When the (001) facet of As2 Hf1 Ni4 in #136 (9.4 Å film) is calculated with revPBE, the mean density of states in a window of roughly ±0.2 eV centred on EF is 0.824 states/eV per atom.

We ran DFT (PBEsol) on In2GaAlO6 in R-3 and found that its volume per atom is 10.5 Å³ per atom.

We ran DFT (PBEsol) on a (110)-oriented film of indium phosphide (InP) (about 8 Å thick, with As for the outermost P) and found that its electron affinity (EA) is 3.84 eV.

We ran rev-vdW-DF2 on the Sb_Se defect (site 1 of 3) in ordered HfS0.5Se1.5 in #6 (1 in 12) and found that its theoretical gap between the highest occupied and lowest unoccupied levels is 0.000 eV.

We ran DFT (PBE) on the (010) surface of SnSi2CGe2 in Cm (7.4 Å film) and found that its valence band maximum below the vacuum level is 4.58 eV.

We ran r2SCAN meta-GGA on the (10-10) surface of HfTa2C3 in P-3m1 (5.5 Å film) (remark: doubtful: it includes the strain energy of another functional's geometry) and found that its surface energy σ is 3.85 J m-2.

We ran DFT (PBEsol) on the (010) facet of magnesium metavanadate (MgV2O6) in #12 (5.2 Å film) and found that its surface energy σ is 0.42 J m-2.

When the (110) facet of Ca1 Hf1 Ir1 Zn1 in #216 (7.0 Å film) is calculated with PET-OMat-S (machine-learned potential), the surface energy σ is 0.82 J m-2.

We ran r²SCAN+D3(BJ) on a neutral As-on-Ga antisite (site 2 of 2) in In2Ga2AlAs5 in R3m (40-atom cell, from the pure elements) (remark: doubtful: it includes the strain energy of another functional's geometry) and found that its formation energy E_f is 2.16 eV.

We ran DFT (PBE) on the neutral F_i defect in ordered Ge0.5Si0.5O2 in #20 (24-atom cell) and found that its net μ_spin per cell is 1 μ_B and its max. atomic spin moment ms is 0.205 μ_B.

We ran HSEsol on the (11-20) facet of Al3 As2 P1 in #156 (10.0 Å film) and found that its valence band maximum below the vacuum level is 5.96 eV.

Experiment gives Si2N2O (Cmc21) a shear modulus of 92 GPa (ceramic, hot-pressed), a Young's modulus of 220 GPa (ceramic, hot-pressed) and a Poisson's ratio of 0.2 (ceramic, extrapolated to zero porosity, MgO additive, ultrasonic phase comparison). We ran r2SCAN meta-GGA on sinoite (disilicon dinitride oxide) and found that its VRH shear modulus G is 101.9 GPa, its Young's modulus E in the Hill approximation is 244.6 GPa, its Poisson's ratio νH in the Hill approximation is 0.200, its longitudinal acoustic velocity (polycrystalline average) is 9.846 km s⁻¹, its isotropic aggregate VS is 6.029 km s⁻¹ and its elastic-constant Debye temperature TD is 868.7 K.

We ran r2SCAN meta-GGA on the (100) surface of orthorhombic Cu2GeSe3 in Imm2 (6.0 Å film) and found that its surface energy σ is 0.38 J m-2.

When an isolated sheet of 1T-chromium ditelluride in #164 (3 layers) is calculated with DFT-LDA, the theoretical Eg is 0.00 eV.

We ran DFT (PBE) on Au1 Co1 Si2 in #31 and found that its lattice parameter along the a axis is 3.512 Å, its lattice parameter b is 5.485 Å, its cell length c is 5.942 Å, its volumetric mass density is 9.055 g cm⁻³, its average nearest-neighbor distance ⟨dNN⟩ is 2.354 Å and its minimum interatomic distance is 2.321 Å.

When the (110) surface of MoGeSi in I4mm (11.6 Å film) is calculated with PET-OMat-S (machine-learned potential), the surface energy σ is 1.67 J m-2.

When a neutral Cr vacancy (site 2 of 2) in MoCr3B4 in Amm2 (24-atom cell) is calculated with DFT (PBEsol), the mean density of states in a window of roughly ±0.4 eV centred on EF is 0.554 states/eV per atom.

Measurements on ZnSe (F-43m) find a surface energy of 0.6 J/m² ((110) face, fracture energy, fracture experiments). We ran PET-MAD-S 1.6+D3(BJ) (machine-learned potential) on the (11-20) facet of wurtzite zinc selenide (8.1 Å film) and found that its surface energy σ is 0.54 J m-2.

We ran DFT (PBEsol) on Al6 Nb1 Ti1 in #12 and found that its lattice parameter along the a axis is 9.390 Å, its lattice parameter b is 3.816 Å and its cell length c is 7.636 Å.

When the (10-10) facet of ordered Ta0.5Nb0.5N in #164 (7.5 Å film) is calculated with DFT (PBEsol), the WF is 4.30 eV.

When the (100) facet of Nb1 Ti3 in #139 (3.9 Å film) is calculated with PET-OMAD-S (machine-learned potential), the surface energy σ is 1.57 J m-2.

We ran DFT (PBE) on a neutral N vacancy in BN in I-4m2 (under -2% of biaxial strain in the (001) plane, 32-atom cell) and found that its average outward movement of the atoms coordinating the defect site is -0.004 Å and its greatest distance moved by any host atom is 0.117 Å.

Measurements on BaSi2 (P4132) find a = 6.715 Å (cubic SrSi2 type, metastable phase). We ran DFT (PBE) on cubic BaSi2 in P4132 and found that its lattice parameter along the a axis is 6.769 Å.

When ordered Hf0.5Zr0.5C in #166 is calculated with DFT (PBEsol), the lattice parameter along the a axis is 3.280 Å and the cell length c is 16.07 Å.

When the (11-20) facet of ordered In0.5Ga0.5P0.5As0.5 in #156 (4.1 Å film) is calculated with DFT (PBE) (remark: doubtful: it includes the strain energy of another functional's geometry), the surface energy σ is 0.36 J m-2.

When ordered Hf0.5Ti0.5O2 in #113 is calculated with SevenNet-l3i5 (machine-learned potential), the volume per atom is 11.7 Å³ per atom.

When the (0001) facet of ordered W0.8Mo0.2 in #166 (18.2 Å film) is calculated with DFT (PBEsol), the surface energy σ is 3.84 J m-2.

We ran DFT (PBE) on the (11-20) facet of ordered Na0.5Li0.5Cl in #166 (11.3 Å film) and found that its theoretical lowest direct band-gap energy E_dir is 4.763 eV.

When the (010) facet of ordered In0.75Al0.25As in #8 (4.2 Å film) is calculated with revTPSS, the valence band maximum below the vacuum level is 5.24 eV.

When MgPb3Se4 in R-3m is calculated with rSCAN, the theoretical widest DOS gap near the Fermi level EF is 0.602 eV and the theoretical gap between the highest occupied and lowest unoccupied levels is 0.602 eV.

We ran r2SCAN meta-GGA on a neutral H interstitial in Pb2ZrTiO6 in Pm (30-atom cell) (remark: doubtful) and found that its net μ_spin per cell is 0.999 μ_B and its max. atomic spin moment ms is 0.441 μ_B.

When the (110) facet of C2 Li4 N3 P1 in #38 (8.0 Å film) is calculated with HSE06@PBE, the theoretical lowest direct band-gap energy E_dir is 3.968 eV.